Formula, Space group, Theory, Result
cubic ScOs, #221, r²SCAN, E_form -0.35 eV/atom
V2NiC2, I4/mmm, r²SCAN, shear modulus of elasticity 149 GPa; Young's modulus 375 GPa
rhombohedral Li3Fe3TiO8, #166, r²SCAN+U, net spin moment 0.00 μB per atom
rhombohedral Li3CrF6, #146, r²SCAN+U, E_form -3.15 eV/atom
Ba3OsON4, P63mc, r²SCAN, net spin moment 0.00 μB per atom
orthorhombic SrSnN2, #61, r²SCAN, cell volume per atom 17.1 Å³/atom
half-Heusler LiZnP, -, HSE06, calculated minimum direct energy gap 2.65 eV
HfWC2, P63/mmc, GGA-PBE, net spin moment 0.00 μB per atom